First-principles data

C_{Al}–Ga_{Al} in sapphire (Al2O3) (charge +3, spin 1, about C1 symmetry, nucleus: O with 3 Al at 1.84 to 2.03 Å, 2.81 Å from the atom with the most spin) was studied in HSE06, where its oxygen-17 hyperfine interaction tensor eigenvalue closest to zero equals 31.0 MHz, its ¹⁷O HFC principal value Aii (second largest in magnitude) equals 31.5 MHz, its ¹⁷O principal hyperfine coupling constant (largest in magnitude) equals -138 MHz and its core contribution to the ¹⁷O Fermi contact term equals 47.3 MHz.